Computed values

crystal	symmetry	system	method	remark	surface energy per unit area [J m-2]
Hf6PtP2	P-62m	(10-10) surface, 6.3 Å film	MACE-MPA-0 (machine-learned potential)	-	1.45
La-Cu-Sn compound La8CuSn2	P-1	(010) surface, 12.9 Å film	SG4	doubtful: it includes the strain energy of another functional's geometry	1.00